Computed values

rev-vdW-DF2 run on HfMo2Si4Zr in No. 25, at 4 GPa finished: density of states within about 0.2 eV of the Fermi level = 0.418 states/eV per atom